First-principles data

Q: What does PET-OMat-S (machine-learned potential) give for La$_{3}$GeN [P4/mbm]?
A: The formation energy is -0.95 eV/atom.

Q: What does PET-OMat-S (machine-learned potential) give for Fe substituting for Mn in NaMnCl3 [R-3] (1 in 6)?
A: The substitution energy is 1.37 eV.